First-principles data

Calculations on Co(0001) with adsorbed BCl3 and no other surface species or termination layer (coverage 1.19 per nm², intact) with r2SCAN+rVV10 (remark: at best metastable, as a reacted form is lower in r2SCAN+rVV10) yield a d_min(Cl_ads-Co_surf) of 2.39 angstrom, a d_min(B_ads-Co_surf) of 2.20 angstrom and a largest change in B-Cl bond length on adsorption of 0.158 angstrom.